Nb on Si's site in 3C-SiC (space group F-43m) (charge +1, no free-carrier scattering) was studied in r2SCAN + T-matrix and Boltzmann transport (remark: this method missed its lab check on dopants that give free carriers; the defect's scattering is probably a little low; may not be converged in the phonon mesh), where its phononic thermal conductivity at room temperature with 1 × 10¹⁷ defects per cubic centimeter equals 502 W m-1 K-1, its lattice thermal conductivity (LTC) with 1 × 10^18 defects/cm^3 at room temperature equals 478 W m-1 K-1, its lattice thermal conductivity at room temperature for a defect concentration of 1 × 10¹⁹ cm⁻³ equals 382 W m-1 K-1 and its lattice heat conductivity for 1 × 10²⁰ defects per cubic centimetre at room temperature equals 211 W m-1 K-1.
Within LDA on r2SCAN+rVV10 geometries, a metal-ferroelectric-metal stack of (111)-oriented Pca2_1 Hf0.5Zr0.5O2 and Ni(111) electrodes at zero bias (6-cation-layer film, cation-ordered, fcc Ni electrodes strained to the film's lattice, monodomain, sharp interfaces, polarization referenced to the cubic fluorite phase) (remark: the same calculation in HSE06 missed its lab check) is found to have an E_C − E_F at the interface that the polarisation points away from of 1.44 eV, an electron SBH at the interface on the head side of the polarization vector of 1.47 eV, an E_F − E_V at the interface that the polarisation points away from of 2.53 eV and a Φ_p (P pointing toward the interface) of 2.50 eV.
Within optB88-vdW//rev-vdW-DF2, the chlorination of Al(CH3)3* to Al(CH3)3Cl* by adsorbed scandocene chloride leaving Cp2Sc* on the Al/Sc-terminated (111) face of Al3Sc (remark: the same calculation in rev-vdW-DF2 missed its lab check; a lower path, on which other bonds change too, may exist; only an estimate, as no saddle converged) is found to have an energy barrier measured from the isolated adsorbed reactants of 0.56 eV.
Within r2SCAN+rVV10, Zr-doped zinc-blende Al0.75Sc0.25N (12.5% of cation sites) with 4.17% compensating cation vacancies (zero stress, one Al28Sc12Zr6N48 special quasirandom structure (SQS)) is found to have a Q_Bader(Al), mean of 2.48 e, a Q_Bader(Sc), mean of 1.88 e, a Q_Bader(Zr), mean of 2.26 e and a Q_Bader(N), mean of -2.20 e.
an orthorhombic (Pca2_1) Hf0.5Zr0.5O2(001) ferroelectric capacitor with W(110) electrodes at zero bias (8 cation planes thick, ordered alloy, bcc W strained to fit the film, abrupt single-domain model, polarization counted from cubic fluorite, with 1/2 O removed for each outermost cation at its top interface, at the top electrode) was studied in PBEsol with a finer k-mesh on r2SCAN+rVV10 geometries (remark: the same calculation in r2SCAN+rVV10 missed its lab check; includes any change in the interface's bonding), where its Φ_n(P away from electrode) − Φ_n(P toward electrode) equals 0.50 eV.
Within r2SCAN with semicore states, an O atom (bonded to 3 In and 1 Zn at 1.94 to 2.44 Å) in reduced-density amorphous InGaZnO4 (ρ = 5.24 g cm⁻³) (pristine, quenched model 4) (remark: such values missed their lab check; a learned potential made the glass; the sign means little, as η is near 1) is found to have a ¹⁷O quadrupole coupling C_Q (eQV_zz/h) of 2.19 MHz.
SiH2(NEt2)2 adsorbed on bare Mo(110) (coverage 0.65 per nm², intact) was studied in r2SCAN+rVV10 (remark: at best metastable, as a reacted form is lower in r2SCAN+rVV10), where its slab deformation energy equals 0.29 eV, its adsorbate contribution to the deformation energy equals 1.97 eV, its interaction energy of the strained adsorbate and surface in the distortion/interaction analysis equals -6.01 eV and its ΔE_c,nl on adsorption (nonlocal dispersion term) equals -1.04 eV.
the reaction cyclo[CH2CH2CHCHCH]* → CpH* + H* on Si-terminated NiSi2(111) was studied in rev-vdW-DF2 (remark: the barrier may be too low, as DFT didn't follow the whole path), where its transition-state C–H bond length for the bond being broken equals 1.95 angstrom, its modulus of the imaginary harmonic frequency of the transition structure on a rigid slab equals 177 cm-1, its net atomic Bader charges summed over the adsorbate in the transition state equals -0.84 e and its ΔZPE‡ (forward) equals -0.18 eV.
Zn_W substitutional defect in amorphous WN (site-averaged) was studied in DFT (r2SCAN) (remark: not checked against measurements; a learned potential made the glass; only 1 site gave a value; sites were chosen for an easy hop of the host's atom), where its energy barrier for hopping into an adjacent W vacancy equals 0.07 eV.
the reaction Al(N(CH3)2)3Cl* → Al(N(CH3)2)2Cl* + N(CH3)2* on Al-terminated θ-CuAl2(001) was studied in harmonic transition-state theory on RPBE//rev-vdW-DF2, where its log₁₀ of the forward rate constant k_f (s⁻¹) at 200 °C equals 7.6, its log₁₀ of the forward rate constant k_f (s⁻¹) at 300 °C equals 8.4, its log₁₀ of the forward rate constant k_f (s⁻¹) at 400 °C equals 9.1 and its log10 of the reverse rate constant in s⁻¹ at 300 °C, per site at unit coverages equals 4.0.
Within BEEF-vdW on rescaled rev-vdW-DF2 geometries, Ti_Si in TaSi2(10-12) (Si termination, depth 4.2 Å) (remark: the same calculation in rev-vdW-DF2 missed its lab check on pure metals) is found to have a Ti-for-Si substitution energy vs. solid titanium and silicon of 0.97 eV.
LaZnSn (space group P6_3/mmc) (cell and coordinates from the r²SCAN meta-GGA) was studied in r2SCAN + spin-orbit coupling, where its average Fermi velocity equals 4.24 ×10⁵ m/s.
Within r2SCAN+rVV10, wz-AlN:Ca,Zr with 16.7% Ca and 16.7% Zr as percentages of all cation sites (σ = 0, monodomain, single SQS configuration, Al32Ca8Zr8N48) (remark: this method missed its lab check) is found to have a d33 piezoelectric coefficient of 14.6 pm/V, a d31 piezoelectric coefficient of -6.1 pm/V, a d15 piezoelectric coefficient of -4.2 pm/V and a d33,f of a substrate-clamped film along the c axis of 8.17 pm/V.
Within hybrid DFT (HSE06), vacant O site near the boundary between non-crystalline Y2O3 and non-crystalline SiO2 (0.7 Å into the amorphous Y2O3 from interface 1, total charge +1, reaction: H in the O vacancy → the vacancy + H on a nearby anion) (remark: one path at one site in one model; the products have a lower arrangement; not checked against measurements) is found to have a barrier height for the reverse reaction of 0.80 eV and an energy of reaction (final minus initial state) of 1.93 eV.
An O atom (neighbours Zn at 1.97 Å (which has 4 O), Zn at 2.01 Å (3 O), Zn at 2.03 Å (4 O), In at 2.17 Å (6 O); 3.1 Å from the defect) at an O vacancy (charge 0; the missing O was bonded to 1 Ga and 2 Zn; nearest metals Ga at 1.5 Å, Zn at 1.6 Å, Zn at 2.0 Å, Zn at 3.5 Å and Zn at 3.6 Å) in amorphous oxide with a metal composition of In:Ga:Zn = 1:1:2 was studied in LAK with a full core hole on r2SCAN geometries (remark: such values missed their lab check; a learned potential made the glass), where its O K-edge onset energy relative to that of the same atom in the defect-free cell equals -0.41 eV and its O K-edge XANES centroid shift (same atom, with defect minus without) equals 0.05 eV.
Within optB88-vdW//r2SCAN+rVV10, the reaction RuO4 → RuO3* + O* at a full inhibitor layer of HCOOH (bound by HCOOH → CHO2* + ½ H2; 7.6 per nm²), less one molecule per cell, on clean Ru(0001) (1.57 nm² supercell) (remark: not checked against measurements; its electronic state is in doubt; the inhibitors move aside, over an unknown barrier) is found to have an energy of the transition state with respect to the separated reactants of -1.17 eV, an E_a from the adsorbed state of 1.06 eV and a shift of the transition-state energy by the inhibitor, inhibited less uninhibited surface, each at its best site of 3.39 eV.